TASK on r2SCAN geometries run on SiGe (F-43m) with V on 6.25% of the Si sites (1.5×10²¹ cm⁻³), ordered alloy, periodic array of neutral dopants, at the undoped r2SCAN lattice, no spin-orbit coupling (remark: not checked against measurements) finished: mean majority-channel V-d state energy in the valence band, E − E_VBM = -0.70 eV, bottom of the majority-spin V d level in the valence band (above the valence band edge) = -1.75 eV, top of the majority-spin V d level in the valence band above the valence band edge = -0.20 eV, occupation of the majority-spin V d level in the valence band = 99 %, share on V of the majority-spin V d level in the valence band = 57 %